Simulation summary

Calculations on a Ga atom (bonded to 4 O; to 5 O without the defect; 2.30 Å from the defect) at interstitial H (charge +1; as a hydroxyl; nearest metals Ga at 2.3 Å, Ga at 2.4 Å, Ga at 2.5 Å, Ga at 2.5 Å and Ga at 3.1 Å) in amorphous Ga-Zn oxide (Ga:Zn = 5:1) with HSE06 on r²SCAN geometries (remark: such values missed their lab check; a learned potential made the glass) yield a ⁷¹Ga quadrupolar coupling constant C_Q of -21.2 MHz.
With r²SCAN with semicore states, we obtain for a Ga atom (bonded to 4 O at 1.82 to 1.84 Å) in amorphous In-Ga-Zn-O (In:Ga:Zn = 2:2:1) (defect-free, quenched sample 4) (remark: such values missed their lab check; a learned potential made the glass) a ⁷¹Ga quadrupolar coupling constant C_Q of -16.6 MHz.
Calculations on a Ga atom (bonded to 4 O at 1.79 to 1.89 Å) in amorphous InGaZnO4 (defect-free, quenched sample 7) with LAK on r²SCAN geometries (remark: such values missed their lab check; a learned potential made the glass) yield a ⁷¹Ga quadrupolar coupling constant C_Q of -17.9 MHz.
Calculations on a Ga atom (bonded to 4 O; 3.17 Å from the defect) at interstitial H (charge -1; as H on metal; nearest metals In at 1.8 Å, Ga at 2.3 Å, Ga at 2.9 Å, In at 3.0 Å and Ga at 3.2 Å) in a-InGaO (In:Ga = 1:1) with r2SCAN (remark: such values missed their lab check; a learned potential made the glass; usually not the lowest form at this charge) yield a ⁷¹Ga quadrupolar coupling constant C_Q of -8.8 MHz and a quadrupole asymmetry parameter η of 0.43.
Calculations on a Ga atom (bonded to 4 O; 3.65 Å from the defect) at interstitial H (charge -1; as a hydroxyl; nearest metals Zn at 2.4 Å, Zn at 2.5 Å, Ga at 2.5 Å, Zn at 2.8 Å and In at 3.1 Å) in amorphous In-Ga-Zn-O (In:Ga:Zn = 1:3:2) with HSE06 on r²SCAN geometries (remark: such values missed their lab check; a learned potential made the glass; metals trap two of the electrons, and in HSE06 such forms are almost never as stable as charge +1; includes a lasting rearrangement of the glass) yield a ⁷¹Ga quadrupolar coupling constant C_Q of -17.6 MHz.
Calculations on a Ga atom (bonded to 5 O at 1.85 to 2.24 Å) in glassy Ga2O3 (defect-free, quenched sample 3) with HSE06 on r²SCAN geometries (remark: such values missed their lab check; a learned potential made the glass; the sign means little, as η is near 1) yield a ⁷¹Ga quadrupolar coupling constant C_Q of -16.5 MHz.
With HSE06 on r²SCAN geometries, we obtain for a Ga atom (bonded to 4 O; 3.02 Å from the defect) at an O vacancy holding one H (charge +1; as H on metal; the missing O was bonded to 3 In; nearest metals In at 2.0 Å, In at 2.2 Å, In at 2.2 Å, Ga at 3.0 Å and Zn at 3.1 Å) in amorphous In-Ga-Zn oxide (In:Ga:Zn = 4:2:3) (remark: such values missed their lab check; a learned potential made the glass) a ⁷¹Ga quadrupolar coupling constant C_Q of 13.4 MHz.
With LAK on r²SCAN geometries, we obtain for a Ga atom (bonded to 4 O; to 5 O without the defect; 1.90 Å from the defect) at an O vacancy (charge +2; the missing O was bonded to 1 In, 2 Ga and 1 Zn; nearest metals Ga at 1.9 Å, Ga at 2.2 Å, Zn at 2.3 Å, In at 2.7 Å and Ga at 3.0 Å) in amorphous In-Ga-Zn oxide (In:Ga:Zn = 2:3:1) (remark: such values missed their lab check; a learned potential made the glass) a ⁷¹Ga quadrupolar coupling constant C_Q of -21.3 MHz.
With LAK on r²SCAN geometries, we obtain for a Ga atom (with a share of the trapped electrons; neighbours O at 1.87, 1.87 and 1.91 Å; nearest metal In at 2.67 Å; 1.76 Å from the defect) at an O vacancy (charge 0; the missing O was bonded to 1 In, 2 Ga and 1 Zn; nearest metals In at 1.4 Å, Ga at 1.8 Å, Zn at 2.5 Å, Ga at 2.5 Å and Ga at 3.5 Å) in amorphous In-Ga-Zn-O (In:Ga:Zn = 1:2:1) (remark: such values missed their lab check; a learned potential made the glass) a ⁷¹Ga quadrupolar coupling constant C_Q of 14.4 MHz and a quadrupole asymmetry parameter η of 0.81.
With LAK on r²SCAN geometries, we obtain for a Ga atom (bonded to 4 O; 3.69 Å from the defect) at interstitial H (charge +1; as a hydroxyl; nearest metals Ga at 2.3 Å, Ga at 2.6 Å, Ga at 2.6 Å, Ga at 2.7 Å and Ga at 2.9 Å) in a-InGaO (In:Ga = 1:5) (remark: such values missed their lab check; a learned potential made the glass; the sign means little, as η is near 1) a ⁷¹Ga quadrupolar coupling constant C_Q of -13.0 MHz.
With r2SCAN, we obtain for a Ga atom (bonded to 4 O; 3.89 Å from the defect) at interstitial H (charge -1; as a hydroxyl; nearest metals Zn at 2.3 Å, Zn at 2.4 Å, Ga at 2.4 Å, Zn at 2.7 Å and Zn at 2.9 Å) in amorphous In-Ga-Zn-O (In:Ga:Zn = 1:3:6) (remark: such values missed their lab check; a learned potential made the glass; metals trap two of the electrons, and in HSE06 such forms are almost never as stable as charge +1) a ⁷¹Ga quadrupolar coupling constant C_Q of 23.5 MHz and a quadrupole asymmetry parameter η of 0.75.
Calculations on a Ga atom (bonded to 5 O; to 4 O without the defect; 3.71 Å from the defect) at interstitial H (charge -1; as H on metal; nearest metals In at 1.7 Å, Ga at 1.9 Å, Zn at 2.9 Å, Ga at 3.0 Å and Ga at 3.2 Å) in amorphous In-Ga-Zn oxide (In:Ga:Zn = 3:1:2) with r2SCAN (remark: such values missed their lab check; a learned potential made the glass; usually not the lowest form at this charge) yield a ⁷¹Ga quadrupolar coupling constant C_Q of -16.5 MHz and a quadrupole asymmetry parameter η of 0.36.
With r2SCAN, we obtain for a Ga atom (bonded to 4 O; 3.63 Å from the defect) at interstitial H (charge -1; as a hydroxyl; nearest metals Ga at 2.4 Å, Zn at 2.4 Å, Zn at 2.7 Å, Zn at 3.1 Å and Zn at 3.2 Å) in amorphous Ga-Zn oxide (Ga:Zn = 1:1) (remark: such values missed their lab check; a learned potential made the glass; metals trap two of the electrons, and in HSE06 such forms are almost never as stable as charge +1; includes a lasting rearrangement of the glass) a ⁷¹Ga quadrupolar coupling constant C_Q of 16.2 MHz and a quadrupole asymmetry parameter η of 0.63.